Simulation summary

a mean-field microkinetic model on r²SCAN+rVV10//rev-vdW-DF2 (worse than guessing on published processes) gives thermal ALD of TiN on N/Ti-terminated TiN(100) from Ti(N(CH3)2)3Cp, then (CH3)3CNH2 (doses: 10 Pa for 2 s then 100 Pa for 10 s, with 5 s purges) (remark: this model missed its lab check; the model lacks some of a nitride's states, so a lack of growth may be false; growth from the precursor alone may be false; the model has no sink for the precursor's carbon, so any that stays limits growth; self-limited growth, with solid C favoured) a net number of N atoms deposited per unit area per cycle at 400 °C of 1.7 atoms/nm² and a net number of Ti atoms deposited per unit area per cycle at 400 °C of 1.7 atoms/nm².